Compound	Space group	Method	Atomic volume [A^3/atom]
CaBiO2Cl	I4mm	r2SCAN meta-GGA	19
Cu2NbCl7	P1	r²SCAN+D4	23
ThNiIn	P-62m	r2SCAN meta-GGA	21
Cu<sub>2</sub>Ba<sub>2</sub>Se	R-3m, no. 166	r2SCAN meta-GGA	29